First-principles data

crystal, space group, case, functional, remark, result
amorphous Ga-Zn oxide (Ga:Zn = 1:2), -, "O atom (bonded to 1 Ga and 3 Zn at 1.88 to 2.15 Å) (the higher in coupling of 2 such), defect-free, quenched sample 3", LAK on r2SCAN geometries, such values missed their lab check; a learned potential made the glass, nuclear quadrupole coupling constant C_Q of ¹⁷O -2.07 MHz
corundum (Al₂O₃), -, "Te atom occupying an O lattice site (TeO), spin-polarized, total moment 1 μB at charge state +1 and 0 μB at charge state 0", DD-r2SCAN, -, "generalized coordinate change ΔQ, charge states +1/0 2.64 amu^½ Å; maximum ionic displacement between the +1 and 0 charge states 0.19 Å"
monoclinic ZrO2, P21/c, "interstitial C, net spin 1 μB at charge +3 and 0 μB at charge +2, in a metastable form at charge +3", DD-r2SCAN, one charge is never the lowest (negative U), "generalized coordinate change ΔQ, charge states +3/+2 2.30 amu^½ Å; maximum ionic displacement between the +3 and +2 charge states 0.20 Å"
rhombohedral YOF, -, Sc atom occupying an Y lattice site (ScY), HSE, this charge state isn't settled, "shortest Sc–O bond length, q = +4 1.97 Å; Sc off-site displacement, q = +4 0.56 Å; shortest Sc–O bond length, q = +3 2.05 Å; Sc off-site displacement, q = +3 0.51 Å; shortest Sc–O bond length, q = +2 2.04 Å; Sc off-site displacement, q = +2 0.40 Å"